Computed values

HgCdS2 in Pna21, In on Cd's site by r²SCAN+rVV10 with HSE06 band edges -> transition level above valence band (+1/0) 1.31 eV, transition level below conduction band (+1/0) 0.01 eV
InZn$_3$AgS$_5$ in P1, point defect V$_\text{Ag}$, Wyckoff position 1a (0, 0, 0) by hybrid DFT (HSE06) (remark: further charges may be stable) -> transition level above valence band (0/-1) 0.12 eV, transition level below conduction band (0/-1) 2.29 eV
Mg$_2$SeO$_3$F$_2$ in Pnma, point defect Mg$_\text{i}$ by hybrid DFT (HSE06) (remark: further charges may be stable) -> transition level above valence band (+2/0) 3.58 eV, transition level below conduction band (+2/0) 3.23 eV
VMgCuO$_4$ in Cmcm, point defect H$_\text{i}$ by r²SCAN with HSE06 band edges -> transition level above valence band (+1/0) 1.42 eV, transition level below conduction band (+1/0) 1.21 eV